Computed values

With r2SCAN, we obtain for Mg3Sb2 (Ia-3) a density of 3.57 g/cc, an E_hull (compound itself excluded from the hull) of -120 meV per atom and a cohesive energy per atom of 2.56 eV atom⁻¹. In experiments on Mg3Sb2 (hexagonal, P-3m1), the density is 3.99 g/cm³ (298 K).

Calculations on Th2S3-type titanium sesquioxide with r2SCAN yield a density of 5.30 g/cc, an E_hull (compound itself excluded from the hull) of -20 meV per atom and a cohesive energy per atom of 6.74 eV atom⁻¹. As measured, Ti2O3 (R-3c) has a cohesive energy of 6.666 eV per atom. As measured, Ti2O3 (corundum type, R-3c) has a density of 4.58 g/cm³ (298 K).

With r2SCAN, we obtain for HfZr2TiN4 (P4/mmm) a density of 8.46 g/cc, an E_hull (compound itself excluded from the hull) of 75 meV per atom, a cohesive energy per atom of 7.08 eV atom⁻¹ and a DOS at the Fermi level of 0.37 per eV per atom.

With r2SCAN+U, we obtain for Li3CrF6 (R3) a density of 3.20 g/cc and an E_hull (compound itself excluded from the hull) of -11 meV per atom.

Calculations on Tl2Ag2HgZn3As4Se12 (P1) with r2SCAN yield a density of 5.47 g/cc, an E_hull (compound itself excluded from the hull) of 43 meV per atom and a cohesive energy per atom of 2.71 eV atom⁻¹.

With r2SCAN+rVV10, we obtain for CsSbTe4 (C2/c) a density of 5.13 g/cc, an E_hull (compound itself excluded from the hull) of 99 meV per atom and a cohesive energy per atom of 2.60 eV atom⁻¹.

Calculations on Zn5Ga3Al3 (R3m) with r2SCAN yield a density of 5.93 g/cc, an E_hull (compound itself excluded from the hull) of 63 meV per atom, a cohesive energy per atom of 2.36 eV atom⁻¹ and a DOS at the Fermi level of 0.33 per eV per atom.

Calculations on HfO2 (hafnium dioxide) (Pca21) with r2SCAN yield a density of 10.47 g/cc, an E_hull (compound itself excluded from the hull) of 20 meV per atom and a cohesive energy per atom of 7.80 eV atom⁻¹. When HfO2 (phase not stated) is measured, the density is 10.01 g/cm³ and the cohesive energy is 7.815 eV per atom (heats of formation).

Calculations on CuIn8O8 (Fm-3m) with r2SCAN yield a density of 6.81 g/cc, an E_hull (compound itself excluded from the hull) of 79 meV per atom, a cohesive energy per atom of 4.07 eV atom⁻¹ and a DOS at the Fermi level of 0.13 per eV per atom.

Calculations on AuGaSe2 (Ibam) with r2SCAN+rVV10 yield a density of 7.36 g/cc, an E_hull (compound itself excluded from the hull) of -1 meV per atom and a cohesive energy per atom of 3.52 eV atom⁻¹.

Calculations on Ga2BiSb (I-42d) with r2SCAN+rVV10 yield a density of 6.52 g/cc, an E_hull (compound itself excluded from the hull) of 6 meV per atom, a cohesive energy per atom of 2.95 eV atom⁻¹ and a DOS at the Fermi level of 0.00 per eV per atom.

Calculations on MgBiSb2 (R-3m) with r2SCAN+rVV10 yield a density of 6.94 g/cc, an E_hull (compound itself excluded from the hull) of 140 meV per atom, a cohesive energy per atom of 2.56 eV atom⁻¹ and a DOS at the Fermi level of 0.58 per eV per atom.